DFT results

Q: What does PBE+U give for NaNiOF2 (P-1)?
A: The formation energy is -1.90 eV/atom.